Simulation summary

crystal & space group & method & result \\
\hline
Ag₂Rb₂S₄Th & #12 & r²SCAN+rVV10 & mean atomic volume 25.9 Å^3/atom \\
AgCl₃FK₂ & #71 & r²SCAN+rVV10 & Fermi-level density of states 0.34 per eV per atom \\
Ga₃Ge₂IrLa₃ & #189 & r²SCAN & Ir–Ga nearest-neighbor distance 2.70 Å; Ga–Ge nearest-neighbor distance 2.95 Å; La–Ir nearest-neighbor distance 2.98 Å \\
AgBr₅FeK & #15 & r²SCAN+U+rVV10 & mean atomic volume 31.6 Å^3/atom \\